DFT results

formula; symmetry; case; theory; remark; result; measured
monoclinic CdCu2GeSeTe3; No. 8; Na at an interstitial site; the study of a defect (r2SCAN+rVV10, against HSE06's band edges); -; "E_form (mid-gap Fermi level, growth conditions favoring the defect) 1.25 eV; formation energy of the interstitial with the Fermi level at midgap, referenced to the pure element -0.69 eV"; -
rhombohedral Bi8Cd16O48PSb7; No. 146; -; r2SCANh; -; volume per atom 13.5 A^3/atom; -
Ag8Cd16Al7HfO32; I-42m; -; r2SCAN; -; net magnetization 0.00 μB per atom; -
triclinic CoO48W7Y16; No. 1; -; r2SCAN; the magnetic order is undecided; net magnetization 0.04 μB per atom; -
Ga3PSe3; Pmn21; -; r2SCAN; -; "ρ 4.76 g/cc; decomposition energy ΔE_d (compound minus competing phases) 6 meV atom⁻¹; cohesive energy (E_coh) 3.43 eV atom⁻¹"; -
trigonal Ca3Fe3O14SbSi2; No. 150; -; HSE06; the magnetic order is undecided; "largest local moment 3.87 Bohr magnetons; magnetisation μ_0M 0.20 T; min(E_non-FM) − E_FM -15 meV per magnetic atom"; -
tetragonal CPb2Sc4; No. 139; -; r2SCAN; -; formation enthalpy -0.77 eV atom⁻¹; -
cubic IrO2; No. 205; (111) facet, slab: large; r2SCAN; -; energy of chlorine adsorption with the regularized-restored SCAN (r²SCAN) functional -0.36 eV; -
tetragonal TaW8; No. 139; -; r2SCAN+rVV10; -; "elastic shear modulus 153 GPa; tensile modulus 394 GPa"; -
orthorhombic AgGaSeTe; No. 24; S at an interstitial site; the study of a defect (r2SCAN+rVV10, against HSE06's band edges); -; "E_form (mid-gap Fermi level, growth conditions favoring the defect) 1.38 eV; formation energy of the interstitial with the Fermi level at midgap, referenced to the pure element 0.74 eV"; -
1T-TaTe2; P-3m1; -; r2SCAN+D4; -; bulk elastic modulus 32 GPa; -
tetragonal MnPd5Sb; No. 123; -; r2SCAN; -; volume per atom 16.7 A^3/atom; -
Ga3SiCN3; Pm; (011) surface; r2SCAN+rVV10; may be polar; surface formation energy 2.34 J/m²; -
TiV2O7; Pa-3; -; r2SCAN+U; -; net magnetization 0.00 μB per atom; -
LiMgAs; F-43m; -; r2SCAN+rVV10; -; "elastic shear modulus 41 GPa; tensile modulus 98 GPa"; -
Ti3Nb2B6; Cmmm; temperature: 1600; PET-MAD; -; maximum minus minimum axial CTE (300–1600 K, uMLIP MD) 0.5 10⁻⁶/K; -
orthorhombic BaCu2Ga3; No. 63; (110) facet; r2SCAN; -; r2SCAN energy change on adsorption of NH3 without dissociation -0.65 eV; -
α-Al2O3; R-3c; -; HSE06; -; "B (HSE06) 258 GPa; shear modulus calculated with the HSE06 hybrid functional 164 GPa; HSE06 Young's modulus 406 GPa"; bulk modulus = 257 GPa (corundum), shear modulus = 162 GPa (corundum), Young's modulus = 400 GPa (corundum, ceramic, sintered)
orthorhombic Ir2Si3Y3; No. 63; -; r2SCAN; -; formation enthalpy -1.07 eV atom⁻¹; -
antiperovskite Ba3OSn; -; (211) facet; r2SCAN+rVV10; -; surface formation energy 0.72 J/m²; -
rhombohedral AgCu5S42Si6Y18; No. 146; -; r2SCANh; -; "theoretical E_g^SOC 2.68 eV; ρ 4.06 g/cc; decomposition energy ΔE_d (compound minus competing phases) 2 meV atom⁻¹"; -
monoclinic Mg2As2O7·2H2O; No. 14; Ag at an interstitial site; r2SCAN; may include the filling of a band; binding energy of a single interstitial Ag atom -2.86 eV; -
InSe; I4/mmm; -; r2SCAN+rVV10; -; "elongation of the equilibrium crystal shape 1.49; equilibrium crystal shape (ECS) flatness 1; surface area fraction of the dominant form on the equilibrium crystal shape 38 %; Wulff-averaged surface energy 0.42 J/m²; E_f of a 5 nm nanoparticle -0.533 eV atom⁻¹; equilibrium crystal shape (ECS) sphericity Ψ 0.93"; -
rhombohedral N8Sc5Ti3; No. 166; -; r2SCAN+rVV10; -; "ρ 4.76 g/cc; decomposition energy ΔE_d (compound minus competing phases) 4 meV atom⁻¹; cohesive energy (E_coh) 6.81 eV atom⁻¹; total DOS at the Fermi energy 0.27 per eV per atom"; -
hexagonal AsBaRh; No. 194; -; r2SCAN+rVV10; -; specific surface energy of the easiest face in its most favourable termination 0.75 J/m²; -
monoclinic NO6Ta3; No. 8; -; G0W0 with spin-orbit coupling; -; theoretical E_g 3.57 eV; -
orthorhombic AsRb; No. 19; -; RPBE; relaxed again to a volume 13% larger than its try's; "adsorption energy of atomic hydrogen at the GGA-RPBE level 0.31 eV; adsorption energy of atomic oxygen at the GGA-RPBE level 0.10 eV; ΔE_H* − ΔE_O* (RPBE) 0.21 eV"; -
CdZn4O5; I-4; -; HSE06+D3; -; "theoretical minimum direct energy gap 2.01 eV; theoretical E_g^SOC 2.00 eV; ρ 6.08 g/cc; decomposition energy ΔE_d (compound minus competing phases) 36 meV atom⁻¹"; -
hexagonal Ag2Ga; No. 189; H at an interstitial site; r2SCAN; -; "binding energy of a single interstitial H atom -1.05 eV; volume occupied by a single inserted H atom 7.3 Å3; change in total cell magnetisation on addition of one hydrogen atom 0.00 Bohr magnetons"; -
orthorhombic S3Tm2; No. 62; (301) facet; r2SCAN+rVV10; -; surface formation energy 0.99 J/m²; -
luzonite Ga3AlAs4; P-43m; (100) surface; the study of adsorption in HSE06 (starting from r2SCAN's structures); -; CO adsorption energy (HSE06) -0.06 eV; -
monoclinic Ag2GeHgS3Se; No. 7; -; r2SCAN; -; bulk elastic modulus 52 GPa; -